With r2SCAN+rVV10, we obtain for the (001) surface of pyrite-type PbO2 [Pa-3] (8.1 Å film) an E_vac − E_VBM of 7.70 eV. With r2SCAN meta-GGA, we obtain for a (101)-oriented surface of scheelite-type VLuO4 [I4_1/a] (4.5 Å film) an E_vac − E_VBM of 7.40 eV. With r2SCAN meta-GGA, we obtain for a (100)-oriented surface of B2NP [P-4m2] (10.1 Å film) an E_vac − E_VBM of 4.98 eV. With DFT-LDA, we obtain for a (010)-oriented surface of GaZnNO [Pmc2_1] (16.7 Å film) an E_vac − E_VBM of 6.06 eV. With HSE06 hybrid DFT, we obtain for the (010) surface of Cs2Cu2SSe [Amm2] (10.7 Å film) an E_vac − E_VBM of 3.01 eV. With DFT (PBEsol), we obtain for a (11-20)-oriented surface of Zn3S2Se [P3m1] (3.9 Å film) an E_vac − E_VBM of 5.98 eV. With r2SCAN meta-GGA, we obtain for an ultrathin sheet of TiZrHf2Se8 [P2/m] (2 layers) an E_vac − E_VBM of 5.70 eV. With PBEsol+D3, we obtain for a (100)-oriented surface of Au2SrSiSe4 [I222] (9.8 Å film) an E_vac − E_VBM of 5.18 eV. Calculations on a (100)-oriented surface of Zn2Cd3SeTe4 [I-4m2] (4.4 Å film) with HSE06 hybrid DFT yield an E_vac − E_VBM of 5.74 eV. With HSE06 hybrid DFT, we obtain for a (100) film of KNa2VO4 (about 14 Å thick (on the ordered crystal's own axes), with S for the outermost O) an E_vac − E_VBM of 7.04 eV. Calculations on a (100)-oriented surface of Al3Ga2InP6 [C2] (17.6 Å film) with HSE06 hybrid DFT yield an E_vac − E_VBM of 6.03 eV. With r2SCAN+D3(BJ), we obtain for a (11-20)-oriented surface of CdCN2 [R-3m] (12.3 Å film) an E_vac − E_VBM of 5.06 eV.